Simulation summary

Task: estimate the HSE12s result for SrCu2As2 (1 0 0) (#129) (10.6 Å film).
Answer: E_vac − EF 4.1 eV

Task: estimate the LDA result for the (100) surface of YOs2Si2 (I4/mmm) (4.1 Å film).
Answer: E_vac − EF 4.7 eV

Q: What does LDA give for a (001) film of Zn3In (about 8 Å thick)?
A: The E_vac − EF is 4.5 eV.

Task: estimate the r²SCAN result for LiO3 (0 1 0) (#44) (9.9 Å film) (remark: doubtful).
Answer: E_vac − EF 6.5 eV

Task: estimate the HSE06 result for Ti2Ir3Sn2 (11-20) (#160) (4.4 Å film).
Answer: E_vac − EF 4.1 eV

Q: What does HISS give for La2WMoC3 (0 1 0) (#8) (5.1 Å film)?
A: The E_vac − EF is 2.8 eV.

Q: What does HSE06 give for the (100) surface of NbNi2Al5 (I4/mmm) (5.9 Å film)?
A: The E_vac − EF is 4.5 eV.

Q: What does HSE06 give for SrPd2InSn (1 0 0) (#129) (9.3 Å film)?
A: The E_vac − EF is 3.8 eV.

Task: estimate the r²SCAN result for Hf2Mo2C3 (0 0 1) (#12) (15.6 Å film).
Answer: E_vac − EF 4.0 eV

Q: What does HSE06 give for RuRhZnSn (1 1 0) (#216) (6.5 Å film)?
A: The E_vac − EF is 4.6 eV.

Task: estimate the mTASK result for neutral antisite tantalum on the zirconium sublattice in a sheet of Zr2TaSe6 (36-atom cell).
Answer: E_vac − EF 4.8 eV

Q: What does PBEsol give for the (110) surface of HfTiCoIn (P4mm) (4.2 Å film)?
A: The E_vac − EF is 4.0 eV.

Task: estimate the PBEsol result for Ba2Au (1 0 0) (#140) (7.8 Å film).
Answer: E_vac − EF 2.4 eV

Q: What does optB86b-vdW give for CuAl2Se4 (1 0 1) (#121) (14.3 Å film)?
A: The E_vac − EF is 5.9 eV.

Task: estimate the r2SCAN+D3(BJ)+SOC result for orthorhombic Ti3Sn (1 1 0) (10.0 Å film).
Answer: E_vac − EF 4.6 eV

Task: estimate the WC result for LaYBC2 (1 0 0) (#107) (5.6 Å film) (remark: doubtful: the cell's symmetry or starting geometry may have kept it from a lower structure).
Answer: E_vac − EF 3.0 eV

Q: What does HSE06 give for La2Ni2Zn (1 0 0) (#71) (6.5 Å film)?
A: The E_vac − EF is 2.7 eV.

Task: estimate the PBEsol result for IrRh2Pt (1 1 0) (#123) (9.6 Å film).
Answer: E_vac − EF 5.4 eV

Task: estimate the r²SCAN result for Ti2V2Mn (1 1 0) (#139) (8.5 Å film).
Answer: E_vac − EF 4.7 eV

Task: estimate the r²SCAN result for a (11-20)-oriented slab of NiAuIn2 (about 8 Å thick, with Ag for the outermost In).
Answer: E_vac − EF 4.5 eV

Task: estimate the MS-PBEl result for BaPt2GeBi (1 0 0) (#11) (19.1 Å film).
Answer: E_vac − EF 3.5 eV

Q: What does HSE06 give for Sc3MnC3 (0 0 1) (#63) (11.7 Å film)?
A: The E_vac − EF is 3.6 eV.

Q: What does r2SCAN+rVV10 give for SrIrCoB2 (1 0 0) (#119) (3.7 Å film) (remark: doubtful)?
A: The E_vac − EF is 4.7 eV.

Task: estimate the optB88-vdW result for V3B3C (0 0 1) (#63) (4.4 Å film).
Answer: E_vac − EF 4.9 eV

Task: estimate the r²SCAN result for neutral antisite niobium on the chromium sublattice in a sheet of NbCr2Se6 (27-atom cell).
Answer: E_vac − EF 5.4 eV

Task: estimate the HSE06 result for LaCu3P2 (1 0 0) (#12) (6.6 Å film).
Answer: E_vac − EF 3.1 eV

Task: estimate the PBEsol result for the (110) surface of MnGa2O4 (C2/m) (8.6 Å film) (remark: not the ground state).
Answer: E_vac − EF 4.1 eV

Q: What does PBEsol+SOC give for FeCu2Al4 (0001) (#166) (6.6 Å film)?
A: The E_vac − EF is 4.4 eV.

Q: What does v2-sregTM give for the (010) surface of VRh5 (Cmmm) (5.6 Å film)?
A: The E_vac − EF is 4.8 eV.

Task: estimate the N12 result for the (110) surface of Hf3RuZn2 (P4/mmm) (6.9 Å film).
Answer: E_vac − EF 3.9 eV

Q: What does PBEsol give for a (110) film of CoPtCuAl5 (about 8 Å thick, with Ni for the outermost Al)?
A: The E_vac − EF is 4.7 eV.

Task: estimate the BEEF-vdW result for a (10-10)-oriented slab of Sc6Zr2Ag (about 15 Å thick (on the ordered crystal's own axes), with Hf for the outermost Sc).
Answer: E_vac − EF 4.0 eV